| crystal | space group | case | method | result |
|---|---|---|---|---|
| Sc5Si2Sb | Fmmm | neutral Sb vacancy, 32-atom cell | r2SCAN+SOC | mean density of states in a window of roughly ±0.4 eV centred on EF 1.155 states/eV per atom |
| AuCu6Sn5 | P-6m2 | neutral Cu interstitial, 36-atom cell | OFR2 | mean density of states in a window of roughly ±0.4 eV centred on EF 0.361 states/eV per atom |
| tetragonal MgYAgAu | I4/mmm | - | r2SCAN | mean density of states in a window of roughly ±0.4 eV centred on EF 0.503 states/eV per atom; GH 31.06 GPa; Young's modulus (Voigt–Reuss–Hill average) 82.23 GPa; E_mix (ref. MgYAu2 and MgYAg2, both P4/mmm) -10.79 meV atom⁻¹; Poisson's ratio (Voigt–Reuss–Hill average) 0.324; polycrystalline longitudinal sound velocity 3.765 km s⁻¹ |
| NaCl-type plutonium monosulfide | - | - | rVV10 | mean density of states in a window of roughly ±0.4 eV centred on EF 2.900 states/eV per atom; spin polarization around the Fermi energy 90.35 %; highest spin moment of any atom 5.021 Bohr magnetons |
| Ba6PdN | R-3 | C substituting for N, 1 in 4 | r2SCAN+SOC | mean density of states in a window of roughly ±0.4 eV centred on EF 0.945 states/eV per atom |
| monoclinic ordered ZrSi0.25Ge1.75 | Cm | - | PBEsol | mean density of states in a window of roughly ±0.4 eV centred on EF 0.309 states/eV per atom; GH 82.68 GPa; Young's modulus (Voigt–Reuss–Hill average) 202.2 GPa; maximum zone-centre vibrational frequency of the computational cell 280.7 cm⁻¹; E_mix (ref. ZrSi2 and ZrGe2, both Cmcm) 6.265 meV atom⁻¹; Poisson's ratio (Voigt–Reuss–Hill average) 0.223 |
| δ-Al3Ni2 | P-3m1 | - | LDA | mean density of states in a window of roughly ±0.4 eV centred on EF 0.295 states/eV per atom |
| rhombohedral ordered YP0.8Sb0.2 | R-3m | - | r2SCAN | mean density of states in a window of roughly ±0.4 eV centred on EF 0.141 states/eV per atom |